Calculated properties

We ran a learned potential, on a structure that the potential relaxed and DFT didn't on Ti₈P₁₅ (Pm, monoclinic) and found that its MLIP-relaxed volume (no DFT relaxation) is 14.41 Å^3/atom, its MLIP formation energy (MLIP-relaxed structure, no DFT relaxation) is -0.844 eV/atom and its machine-learned force field energy above the hull of competing phases (MLFF-optimised geometry, not optimised by DFT) is 38 meV/atom.